DFT results

* Pd$_{4}$Pt$_{3}$Ag (C2/m): DFT-r2SCAN Pd–Pt nearest-neighbor distance 2.75 angstrom, distance between nearest platinum atoms 2.75 angstrom, Pd–Ag nearest-neighbor distance 2.77 angstrom
* Zr$_{4}$Au$_{2}$In$_{5}$ (P2/m): DFT-r2SCAN ⟨q$_{Bader}$⟩(Zr) 1.22 e, ⟨q$_{Bader}$⟩(Au) -1.23 e, ⟨q$_{Bader}$⟩(In) -0.49 e
* Ca$_{2}$Ge$_{3}$O$_{8}$ (C2/m): DFT-r2SCAN hole effective mass along [010] 2.2 m_0, m$_{h}$ at 9° to [100] 5.5 m_0, valence-band hole effective mass at an angle of 9° to the reciprocal axis c* 14 m_0
* Ba2Ir3Al9 (Cmcm): DFT-r2SCAN atomic volume 19 A^3/atom
* La$_{2}$Mg$_{3}$Co$_{2}$Al (Cm): DFT-r2SCAN imaginary part of the interband dielectric function at 0.5 eV 58, imaginary part of the interband dielectric function at 0.75 eV 30, imaginary part of the interband dielectric function at 1 eV 26, imaginary part of the interband dielectric function at 1.25 eV 22, imaginary part of the interband dielectric function at 1.5 eV 20, imaginary part of the interband dielectric function at 2 eV 19
* ordered Y$_{3}$GeTe$_{0.5}$S$_{1.5}$ (C2/m): DFT-HSE06 calculated band gap including spin-orbit coupling 0.00 eV
* Ca8Ag2Al (C2/m): DFT-r2SCAN Ca–Ag nearest-neighbor distance 3.10 angstrom, Ca–Al nearest-neighbor distance 3.28 angstrom
* Ag4SnSe5 (I4/m): DFT-r2SCAN K$_{0}$ 63 GPa
* Sr2MgCu6Zn (C2/m): DFT-r2SCAN imaginary part of the interband dielectric function at 3 eV 5.9, imaginary part of the interband dielectric function at 5 eV 3.7
* Ca$_{2}$ZrIr$_{4}$Ge$_{3}$ (P$\bar{4}$m2): DFT-r2SCAN g(E$_{F}$) 0.46 per eV per atom
* SrLa3Mn3CrO12 (R3): r2SCAN+U shifted to the HSE06 gap ordinary index n$_{o}$ at 589 nm (E ⊥ c) 1.68, c-axis refractive index at 589 nm 2.46
* Nb$_{2}$RhIrSn$_{2}$ (Pm): r2SCAN shifted to the HSE06 gap refractive index (589 nm, 20° from c) 6.06, RI at 589 nm (along b) 6.07, n (λ = 589 nm, E at 30° to a) 6.08
* Cm$_{2}$SiBr$_{2}$ (P$\bar{3}$m1): r2SCAN+rVV10 Cm-site μ$_{spin}$ magnitude (incl. SO coupling) 6.60 Bohr magnetons, size of the spin moment per silicon atom with spin-orbit interaction included 0.16 Bohr magnetons, net spin magnetisation including spin-orbit coupling 13.67 μB per formula unit
* RbAgO (I4/mmm): r2SCAN shifted to the HSE06 gap ordinary index n$_{o}$ at 589 nm (E ⊥ c) 2.04, c-axis refractive index at 589 nm 1.86
* EuPO4 (P21/c): DFT-r2SCAN 2p-projected electron count per O site in the occupied bands 4.9, VBM-referenced center of mass of the occupied O 2p partial DOS -2.74 eV
* CrTiF6 (P-1, No. 2): r2SCAN+U enthalpy of formation -3.4 eV/atom
* HgAs$_{2}$ (C2/m): r2SCAN+rVV10 G 16.4 GPa, modulus of elasticity 43.2 GPa, Poisson coefficient 0.31, ρ$_{calc}$ 8.06 g/cm3, modulus of hydrostatic compression 31.4 GPa, universal elastic anisotropy index 4.0
* Co$_{2}$ZnC (R$\bar{3}$m): DFT-r2SCAN unscreened plasma frequency 2.82 eV, v$_{F}$,rms 2.95 ×10⁵ m/s, electrical resistivity times electron MFP 19.0 ×10⁻¹⁶ Ω m², lowest Drude plasma frequency 2.08 eV, highest plasma frequency ω$_{p}$ in any direction 3.12 eV, product of resistivity and electron mean free path along the most favourable axis 15.2 ×10⁻¹⁶ Ω m²
* BaCaGe (P4/nmm): r2SCAN with spin–orbit coupling VB spin splitting 0.00 meV, spin-splitting parameter α of the valence band 0.00 eV Å, CB spin splitting 0.00 meV, spin-splitting parameter α of the conduction band 0.00 eV Å
* Bi(AsF$_{6}$)F$_{2}$ (P2$_{1}$/m): DFT-HSE06 calculated energy gap 6.2 eV
* RbPaPuO$_{6}$ (Imma): DFT-r2SCAN spacing between the uppermost valence band and the next one of like spin 0.01 eV
* FeRhPt$_{2}$ (Cmmm): DFT-r2SCAN ρ × λ (worst axis) 8.32 ×10⁻¹⁶ Ω m², spin polarization P of the electric current 18 %
* C$_{8}$H$_{8}$CuN$_{10}$O$_{4}$ (P2$_{1}$/c): r2SCAN+rVV10 site-projected magnetic moment of Cu 0.69 Bohr magnetons
* YScS$_{2}$Br$_{2}$ (Pmm2): r2SCAN+rVV10 shifted to the HSE06 gap refractive index in the long-wavelength limit 2.18, electronic part of the relative permittivity (ε$_{el}$) 4.76, refractive index at 589 nm 2.29, long-wavelength refractive-index anisotropy 0.136, optical birefringence at 589 nm 0.193, Abbe no. 14